Computed values

[r2SCAN] AgO5PTi(100) (Pna2_1, orthorhombic): ionization potential (IP) = 7.57 eV
[r2SCAN+rVV10] As2Cd3O8(010) (P2_1/c, monoclinic): ionization potential (IP) = 7.57 eV
[r2SCAN] Ag2P2Si(110) (I-42d, tetragonal): ionization potential (IP) = 5.32 eV
[r2SCAN+rVV10] Bi4As2S3 (P-3m1), (0001) surface: ionization potential (IP) = 6.21 eV
[r2SCAN] As3Cd2KMg2(10-14) (R-3m, rhombohedral): ionization potential (IP) = 3.80 eV
[r2SCAN] AlNbO4(001) (Pbcn, orthorhombic): ionization potential (IP) = 7.96 eV
[r2SCAN+rVV10] CsPrSe3Zn(010) (Cmcm, orthorhombic) (remark: 4f levels left out): ionization potential (IP) = 3.41 eV
[r2SCAN] Ho2MgTiO6 (P21/c), (111) surface (remark: 4f levels left out): ionization potential (IP) = 6.64 eV
[r2SCAN] LuN (Fm-3m), (100) surface: ionization potential (IP) = 3.27 eV
[r2SCAN+D4] S5Sb2Te(100) (Cmcm, orthorhombic): ionization potential (IP) = 5.54 eV
[r2SCAN] Sn7SbO16 (Immm), (100) surface: ionization potential (IP) = 7.03 eV
[r2SCAN+rVV10] Ga2GeTe(110) (I-42d, tetragonal): ionization potential (IP) = 4.81 eV
[r2SCAN] NiO6PtSr3(11-20) (R-3c, rhombohedral): ionization potential (IP) = 2.81 eV
[r2SCAN+rVV10] CsSCN (Pnma), (010) surface: ionization potential (IP) = 5.50 eV
[r2SCAN+rVV10] Ag3RbTb2Te5(010) (Cmcm, orthorhombic) (remark: 4f levels left out): ionization potential (IP) = 3.99 eV
[r2SCAN] Hg4MgTe5(100) (I-4, tetragonal): ionization potential (IP) = 5.19 eV
[r2SCAN] CaS4Sc2(100) (Pnma, orthorhombic): ionization potential (IP) = 5.43 eV
[r2SCAN] Ba2Cu2O3 (C2/m), (111) surface: ionization potential (IP) = 3.48 eV
[r2SCAN] MoO4Rb2(001) (Pnma, orthorhombic): ionization potential (IP) = 5.87 eV
[r2SCAN+rVV10] Cd2Hg2MgSe5(10-1) (C2, monoclinic): ionization potential (IP) = 5.79 eV
[r2SCAN] Al3BC3 (P63/mmc), (10-10) surface: ionization potential (IP) = 4.82 eV
[r2SCAN+rVV10] Zn3TeSe2 (Imm2), (100) surface: ionization potential (IP) = 5.75 eV
[r2SCAN] I8PbSr3(2-11) (P-1, triclinic): ionization potential (IP) = 6.46 eV
[r2SCAN] KLaTe4(001) (P4/nbm, tetragonal): ionization potential (IP) = 2.10 eV